We ran HSE06@PBE on Mg3Zn5O8 in P3m1 (+3% uniaxial strain along [1-100]) and found that its calculated smallest direct gap is 2.848 eV.